First-principles data

W diffusion along the Σ7 (21-30)[0001] symmetric tilt grain boundary in hcp Ru by RPBE (remark: the same calculation in r2SCAN missed its lab check) -> relative energy of substitutional W, referenced to the most stable W state there 0.00 eV, energy of the W_Ru–V_Ru pair relative to the most stable W state there 1.18 eV, ΔE of the W interstitial or interstitialcy vs. the most stable W configuration there 1.24 eV
W diffusion along the coincidence interface of Ru(0001) with bcc Ta(110), matched at 6:5 surface cells, rotated by 19.5°, Ta strained by 0.2% and -1.8% by r2SCAN (remark: this method missed its lab check; an idealized interface) -> relative energy of substitutional W, referenced to the most stable W state there 0.00 eV